Simulation summary

Compound & Case & Functional & Remark & Result \\
\hline
Ge-Ge + 2F complex at a regular bond near the nitrided GeO₂/Ge(001) interface & d_int = 1.1 Å (in Ge, from interface #2) & r2SCAN & one site in one model; one charge is only metastable; includes a wider rearrangement of the stack; the same calculation in HSE06 missed its lab check & transition level above valence band of Ge (+2/+1) 0.29 eV; transition level above valence band of Ge (+2/0) -0.41 eV; transition level above valence band of Ge (+1/0) -1.12 eV; transition level above valence band of Ge (0/-2) 0.70 eV \\
an O vacancy near the interface of HfO2 on Ge(001) & 0.4 Å into the amorphous HfO2 from interface 1, the upper (001) face of Ge against HfO2, at a site bonded to 2 Ge + 1 Hf & HSE06 & one site in one model; one charge is only metastable; a nearby site is lower; a lower state of another sort isn't counted; includes a wider rearrangement of the stack; the carrier is trapped on other atoms nearby; a lower structure may be missing; a broken-symmetry spin state; this method missed its lab check & transition level above valence band of Ge (+2/+1) -0.10 eV; transition level below conduction band of Ge (+2/+1) 0.77 eV; transition level above valence band of amorphous HfO2 (+2/+1) 1.79 eV; transition level below conduction band of amorphous HfO2 (+2/+1) 3.76 eV \\